Simulation summary

RPBE gives Co solute at the fcc Ir Σ7 (321)[-111] STGB (boundary loaded with 1.21 solute atoms per nm²) (remark: the same calculation in r2SCAN missed its lab check) a segregation energy from its most stable site in bulk Ir (negative if bound) (most stable site) of -0.05 eV.
DFT (r2SCAN) predicts that Ge hopping along the Ir/TiN coincidence interface (Ir(111) ∥ TiN(111), Ti-terminated) (surface cell ratio 16:13, misorientation 13.9°, ε1 = 0.8% and ε2 = 0.8% in TiN) (remark: this method missed its lab check; an idealized interface; metastable, as the host can rebuild around the defect) has a segregation energy from its most stable site in bulk Ir (negative if bound) of -0.24 eV.
RPBE+D4 predicts that C diffusion along the coincidence interface of Ir(111) with two sheets of graphene (supercell with 13:16 surface unit cells, rotation angle 13.9°, in-plane strains in graphene of -0.5% and -0.5%) (remark: the same calculation in r2SCAN missed its lab check; an idealized interface) has a segregation energy from its most stable site in bulk Ir (negative if bound) of -2.21 eV.
DFT (r2SCAN) predicts that N diffusion along the coherent interface of Ir(111) with Ru(0001) (coincidence lattice with 1:1 surface cells, θ = 0°, ε(Ru) = 0.5%, 0.5%) (remark: this method missed its lab check; an idealized interface) has a segregation energy from its most stable site in bulk Ir (negative if bound) of -0.74 eV.